Computed values

Compound & Space group & Case & Functional & Remark & Result \\
\hline
tetragonal O9 Pb3 Ti2 Zr1 & P4mm, tetragonal & -3% biaxial strain in the (001) plane & SevenNet-l3i5 (machine-learned potential) & doubtful: it relaxed to a cell whose proportions differ from the given one's by over 8% & E$_{strain}$ 10.69 meV atom⁻¹; mean biaxial stress (tension positive) -4.163 GPa \\
orthorhombic ordered Zr$_{0.5}$Ti$_{0.5}$O$_2$ & Pmn2$_1$, orthorhombic & +1.6% biaxial strain in the (010) plane & PET-OMat-S+D3(BJ) (machine-learned potential) & - & E$_{strain}$ 5.197 meV atom⁻¹; mean biaxial stress (tension positive) 2.662 GPa \\
trigonal F1 Li2 & P$\bar{3}$m1, trigonal & +1.6% uniaxial strain along [11-20] & DFT (PBE) & - & E$_{strain}$ 0.619 meV atom⁻¹; uniaxial stress (+ tensile, − compressive) 0.988 GPa \\
trigonal Al1 Ba1 Ge1 H1 & P3m1, trigonal & -2.25% uniaxial strain along [0001], other dimensions held & r2SCAN meta-GGA & - & E$_{strain}$ 2.851 meV atom⁻¹; uniaxial stress (+ tensile, − compressive) -1.670 GPa \\